Calculated properties

| Compound | Symmetry | System | Functional | Remark | Result |
|---|---|---|---|---|---|
| Ge2Te3 | R-3m, #166 | (11-20) surface, 6.1 Å thin film | LDA | - | WF 5.07 eV |
| La4PoTe3 | Pm-3m, #221 | - | HSE06 | - | bulk modulus B 58 GPa |
| ZrVAt6 | P-31m, #162 | - | PBEsol+SOC | doubtful: the moment doesn't fit the electron count, so bands are partly filled on this k-mesh | maximum atom-resolved spin moment 2.366 μB; magnitude of the largest atomic orbital magnetic moment 0.150 μB |
| Sc4Ni5Zn | P4/mmm, #123 | - | PBEsol | - | DOS within ~0.2 eV of EF 0.594 states/eV per atom; Voigt–Reuss–Hill shear modulus 51.45 GPa; Young's modulus E in the Hill approximation 135.8 GPa; stiffness matrix element C11 173.1 GPa; stiffness matrix element C12 108.7 GPa; stiffness matrix element C13 91.48 GPa |
| Sc3Rh2PdGa3 | P-62m, #189 | (10-10) surface, 6.2 Å thin film | r²SCAN | - | average nearest-neighbor distance 2.578 Å; film thickness t from the outermost nuclear positions 4.598 Å; shortest nearest-neighbor distance 2.515 Å |
| Sc3NiC4 | Immm | - | WC | doubtful: it includes the strain energy of another functional's geometry | ΔEf -0.57 eV/atom |
| WVO4 | Pmn21, #31 | - | PBEsol+DMFT | - | maximum PM-phase persistent d-shell moment 1.828 μB; highest instantaneous on-site magnetic moment of the d electrons 2.174 μB |
| Sn2PtSe6 | P-31m, #162 | - | rev-vdW-DF2 | - | ΔEf -0.38 eV/atom |